r2SCAN ΔSCF on r2SCAN+rVV10 geometries run on bare β-Ga2O3 (010) surface, surface Ga atom (bonded to H and 3 O; 0.1 Å above the adsorbate-free surface's top heavy atom) beside reacted Si2H6 (split into H5Si2 (on O) and H (on Ga)), coverage 0.73 per nm² (remark: its lab check passed, but had no case like this; the surface is metastable, as it has a lower form; other products may be lower) finished: EB(Ga 2p3/2) − EB(substrate Ga 2p3/2) = 0.15 eV, initial-state component of the Ga 2p3/2 binding energy shift with respect to the substrate line = 0.24 eV, final-state relaxation term in BE(Ga 2p3/2) − BE(substrate Ga 2p3/2) = -0.09 eV